{"formula": "the reaction CHNH* → CH* + NH* on Si-terminated C49-TiSi2(021) (axes a < c < b)", "xc": "optB88-vdW//rev-vdW-DF2", "remark": "the same calculation in rev-vdW-DF2 missed its lab check", "activation barrier relative to the adsorbed reactant [eV]": 0.64}
{"formula": "gas-phase dissociation Ti(NHMe)(OMe)3⁺ → Ti(NHMe)(OMe)2 + OCH3⁺ (rearranged)", "xc": "ωB97M-V//ωB97X-D3(BJ)", "remark": "not checked against measurements", "D(0 K) [eV]": 3.59}